## α-Al₂O₃, Ta substituting for Al (TaAl), charge 0, spin 1, about C3 symmetry, nucleus: Al with 6 O at 1.84 to 1.97 Å, 2.85 Å from the atom with the most spin, mean of 3 alike
r2SCAN on HSE06 geometries results
remark: the isotropic part lacks core polarization
isotropic ²⁷Al HFCC: 1.00 MHz
²⁷Al anisotropic hyperfine constant b (A∥ = a + 2b): 0.65 MHz

## AlN, W substituting for Al (WAl), charge +2, spin 1/2, about Cs symmetry, nucleus: Al with 4 N at 1.86 to 1.94 Å, 3.08 Å from the atom with the most spin
r2SCAN on HSE06 geometries results
remark: the isotropic part lacks core polarization
isotropic ²⁷Al HFCC: 41.9 MHz
²⁷Al anisotropic hyperfine constant b (A∥ = a + 2b): 2.30 MHz